DFT results

Compound; Space group; System; Theory; Transition level ε(+1/0) measured from the VBM [eV]; Transition level ε(+1/0) measured down from the CBM [eV]
ordered PbZr0.5Ti0.5O3; R3m; antimony-for-titanium substitution (SbTi); HSE06; 3.21; 0.69